Calculated properties

When interstitial B at the Σ9 (221)[1-10] symmetric tilt grain boundary in fluorite CoSi2 (0.79 solute atoms per nm²) is calculated with DFT-PBEsol (remark: not checked against measurements), the segregation energy from the same sort of site in bulk CoSi2 (negative if bound) at the most stable site is -1.31 eV.